Computed values

| formula | space group | case | theory | result |
|---|---|---|---|---|
| Cd3Mg2STe4 | R3m | (11-20) face, t_film = 6.7 Å | HSE06 | mean distance to the closest neighbouring atom 2.675 angstrom; geometric slab thickness excluding atomic radii 5.059 angstrom; shortest interatomic distance 2.405 angstrom |
| CeCs2I6 | Fm-3m | (111) face, t_film = 20.3 Å | PBEsol | mean distance to the closest neighbouring atom 3.225 angstrom; geometric slab thickness excluding atomic radii 17.01 angstrom; shortest interatomic distance 2.978 angstrom |
| Rb4OBr2 | I4/mmm | (100) face, t_film = 13.5 Å | HSE06 | mean distance to the closest neighbouring atom 2.934 angstrom; geometric slab thickness excluding atomic radii 11.60 angstrom; shortest interatomic distance 2.629 angstrom |
| Ga6La | P4/nbm | (101) face, t_film = 4.7 Å | PBEsol | mean distance to the closest neighbouring atom 2.560 angstrom; geometric slab thickness excluding atomic radii 3.763 angstrom; shortest interatomic distance 2.432 angstrom |
| Hf4CN3 | P-3m1 | (11-20) face, t_film = 7.9 Å | r²SCAN | mean distance to the closest neighbouring atom 2.155 angstrom; geometric slab thickness excluding atomic radii 6.312 angstrom; shortest interatomic distance 2.061 angstrom |
| Nb3N | Pnma | (100) face, t_film = 5.5 Å | r²SCAN | mean distance to the closest neighbouring atom 2.104 angstrom; geometric slab thickness excluding atomic radii 4.035 angstrom; shortest interatomic distance 2.066 angstrom |
| Pb2SeTe | P2/m | (110) surface, 11.5 Å film | HSE06 | mean distance to the closest neighbouring atom 2.941 angstrom; geometric slab thickness excluding atomic radii 10.55 angstrom; shortest interatomic distance 2.776 angstrom |
| NaBeP | P63/mmc | (11-20) surface, 7.3 Å film | HSE06 | mean distance to the closest neighbouring atom 2.270 angstrom; geometric slab thickness excluding atomic radii 5.951 angstrom; shortest interatomic distance 1.954 angstrom |
| AlSr | - | (11-20) thin film, around 9 angstroms thick, outermost aluminum swapped out for gallium | PBEsol | mean distance to the closest neighbouring atom 2.926 angstrom; distance between the outermost atomic planes 6.823 angstrom; substituent–host NN distance in the slab 2.589 angstrom |
| In2PAs | P4/mmm | (110) surface, 5.6 Å film | r²SCAN | mean distance to the closest neighbouring atom 2.707 angstrom; geometric slab thickness excluding atomic radii 3.527 angstrom; shortest interatomic distance 2.630 angstrom |
| Pt2YGe | Pnma | (001) face, t_film = 8.3 Å | r²SCAN | mean distance to the closest neighbouring atom 2.593 angstrom; geometric slab thickness excluding atomic radii 7.136 angstrom; shortest interatomic distance 2.453 angstrom |
| ZrTaSi | P4/nmm | (100) surface, 9.5 Å film | r²SCAN | mean distance to the closest neighbouring atom 2.712 angstrom; geometric slab thickness excluding atomic radii 7.717 angstrom; shortest interatomic distance 2.663 angstrom |
| CuAgYLa | P4mm | (110) face, t_film = 7.5 Å | r²SCAN | mean distance to the closest neighbouring atom 2.952 angstrom; geometric slab thickness excluding atomic radii 5.262 angstrom; shortest interatomic distance 2.803 angstrom |
| double perovskite ReFeCa2O6 | - | (010) face, t_film = 5.5 Å | PBEsol | mean distance to the closest neighbouring atom 1.897 angstrom; geometric slab thickness excluding atomic radii 5.752 angstrom; shortest interatomic distance 1.718 angstrom |
| Pd2FeO6 | P-31m | 2D sheet, 1-layer | r2SCAN+rVV10 | mean distance to the closest neighbouring atom 1.960 angstrom; distance between the outermost atomic planes 1.931 angstrom; lattice constant a 5.193 angstrom |
| SnCuAgTe3 | P21/m | (010) face, t_film = 8.6 Å | PBEsol | mean distance to the closest neighbouring atom 2.646 angstrom; geometric slab thickness excluding atomic radii 7.517 angstrom; shortest interatomic distance 2.477 angstrom |
| GaIn5Sb6 | C2 | (100) face, t_film = 6.8 Å | r²SCAN | mean distance to the closest neighbouring atom 2.773 angstrom; geometric slab thickness excluding atomic radii 5.194 angstrom; shortest interatomic distance 2.693 angstrom |
| ScAs (scandium monoarsenide) | - | (001) thin film, around 14 angstroms thick, outermost scandium swapped out for yttrium | PBEsol | mean distance to the closest neighbouring atom 2.700 angstrom; distance between the outermost atomic planes 11.24 angstrom; substituent–host NN distance in the slab 2.711 angstrom |
| MnAsSe | - | (001) thin film, slab thickness of about 8 Å, indexed in the ordered cell, As atoms nearest the surface replaced with Sb | PBEsol | mean distance to the closest neighbouring atom 2.364 angstrom; distance between the outermost atomic planes 7.423 angstrom; substituent–host NN distance in the slab 2.601 angstrom |
| Ge6SnSe8 | R-3 | 2D sheet, 2-layer slab | r2SCAN+rVV10 | mean distance to the closest neighbouring atom 2.532 angstrom; distance between the outermost atomic planes 8.309 angstrom; mean spacing of neighbouring layers 5.363 angstrom |
| In2Te | C2/m | (001) face, t_film = 12.4 Å | PBEsol | mean distance to the closest neighbouring atom 3.008 angstrom; geometric slab thickness excluding atomic radii 10.06 angstrom; shortest interatomic distance 2.880 angstrom |
| InPdBa | P-62m | (10-10) face, t_film = 13.4 Å | r²SCAN | mean distance to the closest neighbouring atom 2.943 angstrom; geometric slab thickness excluding atomic radii 12.79 angstrom; shortest interatomic distance 2.769 angstrom |
| NiCoTi2Si2 | Pmc21 | (010) face, t_film = 20.7 Å | r²SCAN | mean distance to the closest neighbouring atom 2.365 angstrom; geometric slab thickness excluding atomic radii 19.34 angstrom; shortest interatomic distance 2.227 angstrom |
| InFrO2 | I-42d | (110) face, t_film = 6.7 Å | HSE06 | mean distance to the closest neighbouring atom 2.240 angstrom; geometric slab thickness excluding atomic radii 5.737 angstrom; shortest interatomic distance 1.932 angstrom |
| PtV3Zr2 | P63/mmc | (10-10) face, t_film = 4.4 Å | r²SCAN | mean distance to the closest neighbouring atom 2.462 angstrom; geometric slab thickness excluding atomic radii 2.800 angstrom; shortest interatomic distance 2.241 angstrom |
| NpB12 (neptunium dodecaboride) | Fm-3m | (001) face, t_film = 7.4 Å | PBEsol | mean distance to the closest neighbouring atom 1.743 angstrom; geometric slab thickness excluding atomic radii 5.952 angstrom; shortest interatomic distance 1.628 angstrom |
| CuNi3 | R-3m | (11-20) face, t_film = 7.4 Å | PBEsol | mean distance to the closest neighbouring atom 2.375 angstrom; geometric slab thickness excluding atomic radii 6.150 angstrom; shortest interatomic distance 2.340 angstrom |
| GaNb | I41/amd | (001) face, t_film = 14.8 Å | r²SCAN | mean distance to the closest neighbouring atom 2.598 angstrom; geometric slab thickness excluding atomic radii 12.31 angstrom; shortest interatomic distance 2.481 angstrom |
| Cu5Ni | Amm2 | (010) face, t_film = 3.8 Å | r²SCAN | mean distance to the closest neighbouring atom 2.410 angstrom; geometric slab thickness excluding atomic radii 2.421 angstrom; shortest interatomic distance 2.244 angstrom |
| Cu2HfSe3 | C2/m | (110) surface, 11.2 Å film | HSE06 | mean distance to the closest neighbouring atom 2.413 angstrom; geometric slab thickness excluding atomic radii 11.90 angstrom; shortest interatomic distance 2.337 angstrom |
| Cs2GeCl5Br | I4mm | (100) surface, 11.0 Å film | HSE06 | mean distance to the closest neighbouring atom 2.617 angstrom; geometric slab thickness excluding atomic radii 10.67 angstrom; shortest interatomic distance 2.276 angstrom |
| CuCo4 | - | (110) thin film, t_film ≈ 12 Å, surface ∥ parent {210}_cubic, outermost Co → Pt | PBEsol | mean distance to the closest neighbouring atom 2.441 angstrom; distance between the outermost atomic planes 11.05 angstrom; substituent–host NN distance in the slab 2.477 angstrom |